Calculations on a Ti dopant on a W site (Ti_W) in WAl12 intermetallic in Im-3 (sublattice concentration 1/4) with optB88-vdW (remark: doubtful: it includes the strain energy of another functional's geometry) yield a substitution energy of 0.22 eV.
With PET-MAD-S 1.6 (machine-learned potential), we obtain for a Sc dopant on a Ta site (Sc_Ta) in Ta3W2Mo3 intermetallic in R-3m (sublattice concentration 1/12) a substitution energy of 0.87 eV.
With optB88-vdW, we obtain for a Ge dopant on a Si site (Ge_Si) (site 4 of 6) in Si11C in P-4m2 (sublattice concentration 1/44) (remark: doubtful: it includes the strain energy of another functional's geometry) a substitution energy of 0.19 eV.
With HSE06, we obtain for Co substituting for Rh in BiRhF6 in R-3 (1 in 4) (remark: doubtful: it includes the strain energy of another functional's geometry) a substitution energy of -1.53 eV.
With r²SCAN+SOC, we obtain for a Ba dopant on a La site (Ba_La) (14-fold site) in La3Ir2 intermetallic in R-3 (sublattice concentration 1/18) a substitution energy of 1.06 eV.
Calculations on an In dopant on a Ti site (In_Ti) (site 2 of 2) in Sr2Ti3O8 (strontium titanium oxide) in C2/m (sublattice concentration 1/6) with r²SCAN-L (remark: doubtful: it includes the strain energy of another functional's geometry) yield a substitution energy of 6.80 eV.
With PET-OMat-S (machine-learned potential), we obtain for a Na dopant on a Ca site (Na_Ca) in BaCaIr2N2 (barium calcium iridium nitride) in P-4m2 (sublattice concentration 1/4) a substitution energy of 2.20 eV.
With HSE06, we obtain for an I dopant on a S site (I_S) (site 2 of 2) in BaLaMn2S5 (barium lanthanum manganese sulfide) in P4/mmm (sublattice concentration 1/20) (remark: not the ground state; doubtful: it includes the strain energy of another functional's geometry) a substitution energy of 0.06 eV.
With r2SCAN, we obtain for a B dopant on a C site (B_C) (next to 3 Ti and 3 V) in Ti5V3C2N2 in Cm (sublattice concentration 1/4) a substitution energy of 1.04 eV.
With r²SCAN+D3(BJ), we obtain for a Te dopant on a S site (Te_S) (site 3 of 5) in ZrSn3S5Se3 in P3m1 (sublattice concentration 1/15) a substitution energy of 1.29 eV.
With PBEsol, we obtain for Fe substituting for Li (site 1 of 2) in hexagonal LiO in P63/mmc (1 in 36) a substitution energy of 2.97 eV.
Calculations on a P dopant on a B site (P_B) in AlB2-type TaB2 in P6/mmm (sublattice concentration 1/16) with SevenNet-l3i5 (machine-learned potential) yield a substitution energy of 1.89 eV.
With optB88-vdW, we obtain for an Y dopant on a Ta site (Y_Ta) in TaSn3SSe7 in P3m1 (sublattice concentration 1/4) (remark: doubtful: it includes the strain energy of another functional's geometry) a substitution energy of -3.43 eV.
With r2SCAN, we obtain for an Al dopant on a Ga site (Al_Ga) (site 1 of 2) in In2GaAs3 (indium gallium arsenide) in R3 (sublattice concentration 1/4) a substitution energy of -0.39 eV.
Calculations on a Zr dopant on a La site (Zr_La) in Na2LaBiTe4 (sodium lanthanum bismuth telluride) in P2/m (sublattice concentration 1/4) with HSE06 (remark: doubtful: it includes the strain energy of another functional's geometry) yield a substitution energy of 2.37 eV.
Calculations on Hg substituting for Zn (site 2 of 3) in Mg3Cd2Zn3Se8 in Pm (1 in 6) with optB88-vdW (remark: doubtful: it includes the strain energy of another functional's geometry) yield a substitution energy of 1.12 eV.
With r²SCAN+SOC, we obtain for Mg substituting for Ti in TiS in P63/mmc (1 in 18) a substitution energy of 0.94 eV.
Calculations on a Bi dopant on a Se site (Bi_Se) in WSeTe in Pmmn (sublattice concentration 1/8) with SevenNet-0 (machine-learned potential) (remark: doubtful: it includes the strain energy of another functional's geometry) yield a substitution energy of 1.35 eV.
With r²SCAN+rVV10, we obtain for P substituting for O in BaB2PbO6 in R-3 (1 in 24) (remark: doubtful: it includes the strain energy of another functional's geometry) a substitution energy of 5.48 eV.
Calculations on an O dopant on a F site (O_F) (3-fold site) in Rb3LuF6 (rubidium lutetium fluoride) in C2/m (sublattice concentration 1/18) with SevenNet-l3i5 (machine-learned potential) yield a substitution energy of 4.39 eV.
With r²SCAN+rVV10, we obtain for Cr substituting for Ru in Ba3ZrRu2O9 in P63/mmc (1 in 4) a substitution energy of -3.91 eV.
With r2SCAN, we obtain for an Au dopant on a Rh site (Au_Rh) (site 1 of 3) in Zr3MoRh2 intermetallic in P-3m1 (sublattice concentration 1/12) a substitution energy of 0.90 eV.
Calculations on Ni substituting for Cr in Ca2CrTaO6 in C2/m (1 in 4) with HSE06 (remark: not the ground state; doubtful: it includes the strain energy of another functional's geometry) yield a substitution energy of 4.09 eV.
Calculations on a C dopant on a N site (C_N) in HfN (hafnium nitride) in P63/mmc (sublattice concentration 1/24) with HSE06 (remark: doubtful: it includes the strain energy of another functional's geometry) yield a substitution energy of 1.57 eV.